Simulation summary

compound  space group  case  method  remark  result
LiLa2FeO6  R-3  Li-site Ru (RuLi), 1 of 4 replaced  DFT (PBEsol)  not the ground state; doubtful  calculated occupied-unoccupied gap 0.000 eV
chalcopyrite CuGaTe2  -  Ga-site Bi (BiGa), 1 of 8 replaced  vdW-DF-cx  -  calculated occupied-unoccupied gap 0.192 eV
ScIn2GaN4  R3m  N-site P (PN) (next to 3 Ga and 3 In), dopant: P, 25%  rVV10  -  calculated occupied-unoccupied gap 0.000 eV
CsHgFCl2  P2_1/m  F-site O (OF), 1 of 6 replaced  DD-PBE0  -  calculated occupied-unoccupied gap 4.746 eV; cell spin magnetic moment 1 μB; largest atomic spin magnetic moment 0.774 μB
Cu4Zn2Sn2CSe7  Cm  distant dopant pair  WC  -  calculated occupied-unoccupied gap 0.000 eV
ZrSi3O8  Cmmm  neutral missing O atom (VO) (next to 3 Si), 24-site supercell  GW (G0W0 from HSE06)  -  calculated occupied-unoccupied gap 3.219 eV
ZrTiSn2Se8  P3m1  neutral missing Se atom (VSe) (site 8 of 8), 48-site supercell  SCAN0  doubtful: the moment doesn't fit the electron count, so bands are partly filled on this k-mesh  calculated occupied-unoccupied gap 0.000 eV; cell spin magnetic moment 1.5 μB; largest atomic spin magnetic moment 0.203 μB
In2Al2As3Sb  Amm2  Al-site Zn (ZnAl), dopant: Zn, 8.33%  SG4  -  calculated occupied-unoccupied gap 0.000 eV
Ga6P3As2Sb  Pm  neutral missing Ga atom (VGa) (site 3 of 6), 24-site supercell  DFT-LDA  -  calculated occupied-unoccupied gap 0.000 eV
W8Sn4TeS15Se8  P1  -  rVV10  -  calculated occupied-unoccupied gap 0.116 eV
SnSiGe2  P-4m2  Sn-site Sb (SbSn) (site 1 of 2), dopant: Sb, 25%  r2SCAN+rVV10  -  calculated occupied-unoccupied gap 0.000 eV
InCu3Ga4O8  Pmm2  -  vdW-DF-cx  -  calculated occupied-unoccupied gap 0.000 eV
Al6BP7  R3m  neutral missing P atom (VP) (site 4 of 7), 56-site supercell  RS-DDH  -  calculated occupied-unoccupied gap 0.000 eV
In3Ga3N5As  P3m1  N-site C (CN) (site 2 of 5), 1 of 20 replaced  SOGGA  -  calculated occupied-unoccupied gap 0.000 eV
Ta3Nb2V2N7  P3m1  W substituting for Ta (site 2 of 3), 16.7% W  DFT (PBEsol)  -  calculated occupied-unoccupied gap 0.000 eV
In6Al2P7Sb  R3m  neutral missing In atom (VIn) (site 6 of 6), 48-site supercell  r2SCAN+D3(BJ)-ATM  doubtful: the moment doesn't fit the electron count, so bands are partly filled on this k-mesh  calculated occupied-unoccupied gap 0.000 eV
NaSr2RuO6  P2_1/c  neutral Sr-on-Na antisite (SrNa), 40-site supercell  B3LYP  -  calculated occupied-unoccupied gap 0.763 eV; cell spin magnetic moment 5 μB; largest atomic spin magnetic moment 1.076 μB
Ge2Bi2Te5  R3m  Sb substituting for Bi (site 2 of 2), 1 in 8  DFT-LDA  -  calculated occupied-unoccupied gap 0.191 eV
HfPdSi  Pnma  Pd-site Ni (NiPd), dopant: Ni, 25%  hybrid DFT (HSE06)  -  calculated occupied-unoccupied gap 0.000 eV
In7N2PAs4  Imm2  In-site Sn (SnIn) (site 1 of 7), dopant: Sn, 7.14%  DFT-LDA  -  calculated occupied-unoccupied gap 0.000 eV
In2Ga6N7As  P3m1  neutral missing In atom (VIn) (site 1 of 2), 48-site supercell  DFT-LDA  doubtful: the moment doesn't fit the electron count, so bands are partly filled on this k-mesh  calculated occupied-unoccupied gap 0.000 eV
Cd7S4Se3  R3  S-site As (AsS) (site 1 of 2), 1 of 8 replaced  r2SCAN+rVV10  -  calculated occupied-unoccupied gap 0.000 eV
2H-WTe2  P63/mmc  Zn substituting for W, 1 in 8  rVV10  doubtful: the moment doesn't fit the electron count, so bands are partly filled on this k-mesh  calculated occupied-unoccupied gap 0.000 eV
Sn2GeS2Se4  P3m1  -  DFT-LDA  -  calculated occupied-unoccupied gap 0.000 eV